formula	symmetry	theory	net spin moment [Bohr magnetons per atom]
CrWN2	Amm2	r2SCAN	0.00